Computed values

compound & space group & case & functional & remark & result \\
\hline
ZrFePb2O6 & Fm-3m & - & r2SCAN meta-GGA & - & E_f -1.98 eV per atom \\
BaSrTl4Se4 & #10 & at the lattice parameters of BaSrTl4S4 & N12 & - & orientationally averaged effective hole mass (harmonic average) 0.298 m₀ \\
Sr2AuSbO6 & #12 & - & MACE-MPA-0 (machine-learned potential) & - & V/N 14.8 Å^3/atom \\
Ba3Bi2P4 & #15 & - & GGA-PBEsol & - & V/N 31.3 Å^3/atom \\
SrCu2O3 & #59 & -1% uniaxial deformation along [001] & GGA-PBEsol & - & average DOS within approximately ±0.4 eV of the Fermi level 0.304 states/eV per atom; E_strain 0.529 meV per atom; axial stress under uniaxial loading (tensile positive) -0.992 GPa \\
LuCoGa5 & P4/mmm & +1.6% uniaxial strain along [110], other dimensions held & r2SCAN meta-GGA & - & average DOS within approximately ±0.2 eV of the Fermi level 0.263 states/eV per atom; E_strain 2.222 meV per atom; axial stress under uniaxial loading (tensile positive) 2.671 GPa \\
In4PAs3 & Amm2 & - & r2SCAN meta-GGA & - & calculated band-gap energy 0.27 eV \\
BaPtTeS6 & P-31m & - & WC & doubtful: it includes the strain energy of another functional's geometry & ΔE vs. P312 order 53.99 meV per atom \\
Ni2AuCuIn8 & #89 & +0.75% [001]/[110] shear strain & r2SCAN meta-GGA & - & average nearest-neighbor distance 2.696 Å; smallest first-neighbour distance of copper 2.655 Å; longest Cu–neighbour distance in the first coordination sphere 2.934 Å \\
Sc5Co4Sb & #123 & - & GGA-PBEsol & - & average DOS within approximately ±0.2 eV of the Fermi level 0.497 states/eV per atom; spin polarization ratio near the Fermi energy 4.14 %; largest on-site spin moment 0.363 μ_B \\
C2H3N & #14 & at a pressure of 6 GPa & vdW-DF2 & - & calculated band-gap energy 5.98 eV \\
HfSi5CGe5 & P3m1 & - & HSE06 hybrid DFT & doubtful: it includes the strain energy of another functional's geometry & E_f 0.34 eV per atom \\
Ru3Co3Ni2 & Immm & - & GGA-PBEsol & - & net magnetization 0.42 μB per atom \\
WC-type NbN & P-6m2 & - & HSE06 hybrid DFT & - & average DOS within approximately ±0.2 eV of the Fermi level 0.026 states/eV per atom \\
Fe3As & Pm-3m & - & DFT-LDA & - & calculated band-gap energy 0.00 eV \\
V7Ru & #139 & under uniaxial strain of -4.5% in the [001] direction, other dimensions fixed & PBEsol+DMFT & - & calculated band-gap energy 0.00 eV \\
C4H16Cl4FeN2 & #14 & at a pressure of 2 GPa & SevenNet-l3i5+D3(BJ) (machine-learned potential) & without LO-TO splitting & highest Γ-point phonon frequency 3212 1/cm \\
TiCoPtZn & F-43m & on the lattice of TiCoNiZn & GAM & - & elastic tensor component C12 215.7 GPa; elastic tensor component C44 153.8 GPa; largest on-site spin moment 1.050 μ_B; ν (Hill average) 0.330; longitudinal acoustic velocity (polycrystalline average) 5.534 km/s; transverse elastic wave velocity in the polycrystal 2.787 km/s \\
CrCo12Sn3 & #123 & - & GGA-PBEsol & doubtful & net magnetization 0.63 μB per atom \\
Cr2Ti3Hf2N7 & #160 & - & GGA-PBEsol & - & V/N 9.6 Å^3/atom \\
Ta5Au & #12 & - & r2SCAN meta-GGA & - & V/N 17.8 Å^3/atom \\
In3Ga3Al4P6As4 & #8 & at the lattice parameters of In3Ga3Al4P6Sb4 & HSE06 hybrid DFT & - & calculated band-gap energy 1.14 eV \\
Sc5MnPd4 & #123 & - & r2SCAN meta-GGA & - & elastic tensor component C13 78.17 GPa; elastic tensor component C33 141.9 GPa; elastic tensor component C44 43.12 GPa; largest on-site spin moment 3.882 μ_B; ν (Hill average) 0.319; longitudinal acoustic velocity (polycrystalline average) 4.929 km/s \\
CoSn & #221 & at the lattice parameters of CoAl & r2SCAN meta-GGA & doubtful & net magnetization 0.15 μB per atom \\